Computed values

formula, space group, functional, average DOS within approximately ±0.2 eV of the Fermi level [states/eV per atom]
Sc-V-Ga compound ScV2Ga4, I4/mmm, r²SCAN+SOC, 0.461
NbMo2Ge2Si4, Fmm2, WC+SOC, 0.321